r2SCAN+D3(BJ) gives a (100)-oriented ordered Rb0.5K0.5SbS2 surface in C2, #5 (d_slab = 15.2 Å) an electron affinity of 2.58 eV. optB88-vdW predicts that the Pb_Cu defect in CuHg2InS4 in Pmn2_1, #31 (substitution level 1/4) (remark: doubtful: it includes the strain energy of another functional's geometry) has a substitution energy of 0.75 eV. r2SCAN predicts that the (100) surface of TaNb6Mo2 in C2/m (4.9 Å film) has a mean distance to the nearest neighbour of 2.681 Å, a distance between the film's outermost nuclei of 3.067 Å and a shortest distance between two atoms of 2.639 Å. r2SCAN predicts that Cl substituting for P in rock-salt InP in Fm-3m (1 in 16) has a lattice constant a of 5.515 Å, a mean distance from the doped site to its 6 nearest neighbours of 2.892 Å and a change in volume per atom of 1.241 %. LDA gives ordered RuCoSi0.75Ge0.25 in Pm, #6 a density of states within about 0.4 eV of the Fermi level of 1.036 states/eV per atom, a spin polarisation near the Fermi level of -5.53 % and a largest spin moment on one atom of 0.345 μB. LDA gives the V_Sn^× defect in PtSnTe in Pca2_1, #29 (24-atom host supercell) a density of states within about 0.4 eV of the Fermi level of 0.303 states/eV per atom. HISS gives a (010)-oriented Sr2FeO3 surface in Immm, #71 (d_slab = 7.6 Å) a largest spin moment on one atom of 3.477 μB. LDA gives Ag4Cu3 in I4mm (remark: doubtful: it includes the strain energy of another functional's geometry) a formation energy of 0.10 eV/atom.